We ran HSE06 on monoclinic LaAg3Ga [#8] and found that its energy of formation is -0.30 eV per atom. We ran r²SCAN+D3(BJ) on Ga4Se3S [P63mc] (+1.2% biaxial strain in the (0001) plane) and found that its strain normal to the (0001) plane is -0.698 %.